Compound; Space group; System; Theory; Remark; Result
MgLaAu2Zn2; P-3m1; (10-10) surface, 15.5 Å film; AM05; -; density of states within about 0.2 eV of the Fermi level 0.617 states/eV per atom
ScMnRuSi2; I-4m2; -; r2SCAN+rVV10; -; "density of states within about 0.2 eV of the Fermi level 0.314 states/eV per atom; spin polarisation near the Fermi level 32.64 %; largest spin moment on one atom 3.046 μB"
Ga3Al3AsSb5; Pm; Zn substituting for Ga (site 1 of 3), 1 in 6; DFT (LDA); doubtful: it includes the strain energy of another functional's geometry; substitution energy 0.65 eV
YScAs2O8; I-4m2; neutral oxygen vacancy (V_{O}) (site 2 of 2), 48-atom simulation cell, with respect to the elemental phases; DFT (r2SCAN); -; formation energy 2.68 eV
IrPd3(100) slab; I4/mmm; 7.8-Å-thick slab; vdW-DF-cx; -; density of states within about 0.2 eV of the Fermi level 1.588 states/eV per atom
Ni2Mo3O8; P63mc; neutral oxygen vacancy (V_{O}) (next to 3 Mo), 26-atom simulation cell, with respect to the elemental phases; DFT (r2SCAN); -; formation energy 4.77 eV
Co2Ga2Sn(0001) slab; P-3m1; 4.9-Å-thick slab; DFT (r2SCAN); -; work function 4.93 eV
ThSi2-type yttrium disilicide; -; rhenium on the silicon site (Re_{Si}), 1/20 substitution; DFT (LDA); doubtful: it includes the strain energy of another functional's geometry; substitution energy 0.54 eV
AlSeO4F; P-1; neutral fluorine vacancy (V_{F}), 28 atoms per supercell; DFT (LDA); doubtful: the cell, or its vacuum, may be too small for this result; "theoretical widest gap near the Fermi level 1.386 eV; theoretical gap between filled and empty levels 0.193 eV"
ScMnGe(001) slab; I4/mmm; 6.7-Å-thick slab; hybrid DFT (HSE06); doubtful: the cells may be in different spin or electronic states, so their differences needn't come from the stated change; magnetic moment 1.03 μB/atom
LiLuTe2(11-20) slab; R-3m; 6.3-Å-thick slab; DFT (LDA); -; electron affinity 3.99 eV
BaGeP2; I-42d; -; DFT (LDA); doubtful: it includes the strain energy of another functional's geometry; formation energy -0.59 eV/atom